Compound & Space group & Case & Functional & Result \\
\hline
monoclinic Ga(OH)$_2$Cl & Cc & - & DFT (r2SCAN) & total magnetic moment per atom 0.00 μB per atom \\
CaYNi4Si4 & Cmmm & (131) surface, slab: large & RPBE & DFT (RPBE) adsorption energy for H* -0.32 eV; DFT (RPBE) adsorption energy for N* -0.65 eV; difference in energy of adsorption (H minus N) at the GGA-RPBE level 0.33 eV \\
NdMgGa2 & I41/amd & (116) surface & DFT (r2SCAN) & work function 3.88 eV \\
La2MgSi2 & Cmmm & - & DFT (r2SCAN) & average vacancy-set energy 1.83 eV \\
Zn4GeS6 & Cc & - & hybrid DFT (HSE06) & mean atomic volume 20.6 A^3/atom \\
Li4MgO3 & P2/c & (112) surface & DFT (r2SCAN) & r2SCAN-calculated energy of nondissociative adsorption of H$_2$ -0.08 eV \\
orthorhombic PoS & Cccm & - & r2SCAN+rVV10 & elastic shear modulus 16 GPa; E 42 GPa \\
Be4BO4N & R3m & - & HSEsol & mean atomic volume 6.5 A^3/atom \\